First-principles data

SiF adsorbed on Mo(110) precovered with 10.7 O per nm², 1.12 nm² cell / rev-vdW-DF2 (remark: the layer has a lower arrangement that the search missed) / d(Si_ads–Mo_surf), shortest: 2.47 Å / fluorine–silicon bond length in the adsorbate: 1.60 Å